When Pb-doped In₂O₃ (Ia-3, 6.25% of In sites substituted, 1.9×10²¹ cm⁻³) (periodic array of neutral dopants, site beside 6 O, at the undoped r2SCAN lattice, site symmetry 2, no spin-orbit coupling) is calculated with TASK on r2SCAN geometries (remark: not checked against measurements; another form is close in energy, and other methods may prefer it; its carriers are neither clearly free nor bound), the calculated mean energy of the majority-spin Pb s level in the gap above the valence band edge is 2.48 eV, the calculated minimum energy of the majority-spin Pb s impurity band in the band gap, measured from the valence-band edge is 2.11 eV, the calculated majority-spin Pb s gap-level top, E − E_VBM is 2.59 eV, the occupation of the Pb s level in the gap, majority spin is 88 % and the fraction on the lead atom of the majority-spin Pb s level in the gap is 36 %.
We ran LAK on r2SCAN geometries on GaAs (F-43m) with Pb on 6.25% of the Ga sites (1.4×10²¹ cm⁻³) (periodic array of neutral dopants, at the undoped r2SCAN lattice, no spin-orbit coupling) (remark: not checked against measurements; its carriers are neither clearly free nor bound) and found that its calculated mean energy of the majority-spin Pb s level in the gap above the valence band edge is 1.19 eV, its calculated minimum energy of the majority-spin Pb s impurity band in the band gap, measured from the valence-band edge is 0.82 eV, its calculated majority-spin Pb s gap-level top, E − E_VBM is 1.32 eV, its occupation of the Pb s level in the gap, majority spin is 96 % and its fraction on the lead atom of the majority-spin Pb s level in the gap is 27 %.